SnBa$_5$O$_6$, two-dimensional (2D) nanosheet
functional: r²SCAN
hole mass (harmonic mean over directions): 8.053 m_e

orthorhombic InGaBN$_3$ (#38)
functional: DFT-LDA
remark: doubtful
hole mass (harmonic mean over directions): 0.421 m_e

tetragonal HfAl$_2$BaO$_6$ (#123), under 2.5 GPa
functional: optB86b-vdW
remark: doubtful
hole mass (harmonic mean over directions): 1.899 m_e

monoclinic WCd$_2$ZnN$_4$ (#7), (001)-plane biaxial strain: +1.5%
functional: r²SCAN
hole mass (harmonic mean over directions): 1.265 m_e
energy relative to the unstrained cell: 3.739 meV/atom
mean in-plane stress, positive in tension: 2.889 GPa